Computed values

crystal & case & method & remark & result \\
\hline
the reaction TiI3* → TiI2* + I* on Si-terminated TiSi(210) (axes b < c < a) & - & rev-vdW-DF2 & - & Ti-I distance in the transition state (breaking bond) 4.61 Å; magnitude of the transition state's imaginary frequency (rigid slab) 11 cm-1; net Bader charge on the adsorbate in the transition state -0.35 e; zero-point correction to the forward barrier -0.01 eV \\
Cl on O's site in amorphous In-Ga oxide (In:Ga = 2:1) & mean over sites, Fermi level at the conduction band minimum, against ½Cl2 and ½O2 & HSE06 & a learned potential made the glass; not checked against measurements; some sites trap no further electrons & formation energy (charge +1) 1.95 eV \\
m-zirconia & Co_Zr, global-minimum configuration found for each charge state & HSE06 & the supercell may bias an open shell's anisotropy; not checked against measurements & lowest principal value of the elastic dipole (positive if it expands the crystal) (charge -1, Fermi level at the valence band top) -7.3 eV; middle principal value of the elastic dipole (positive if it expands the crystal) (charge -1, Fermi level at the valence band top) -3.9 eV; highest principal value of the elastic dipole (positive if it expands the crystal) (charge -1, Fermi level at the valence band top) -1.0 eV \\
an isolated pair of neutral Mg and Cr atoms & lowest electronic state found, relative to the separate atoms & scalar-relativistic CCSD(T) & not checked against measurements & interaction energy (1.6 Å apart) 6.799 eV; interaction energy (1.8 Å apart) 3.461 eV; interaction energy (2 Å apart) 1.600 eV; interaction energy (2.2 Å apart) 0.569 eV; interaction energy (2.4 Å apart) 0.037 eV; interaction energy (2.6 Å apart) -0.205 eV \\